Calculated properties

compound & space group & system & theory & heat of solution of Cl on N's site [eV] & heat of solution of Cl on N's site at saturation [eV] & change of volume by one atom of Cl on N's site [Å³] \\
\hline
Hf4GaN2 & Cmcm & dilute Cl solute & r2SCAN meta-GGA & 0.39 & 2.97 & 11.5 \\
Ti2PtN & Cmcm & dilute Cl solute & r2SCAN meta-GGA & 1.13 & 3.44 & 10.7 \\
YTaN2 & Pnma & dilute Cl solute & r2SCAN meta-GGA & 0.99 & 4.07 & 10.6 \\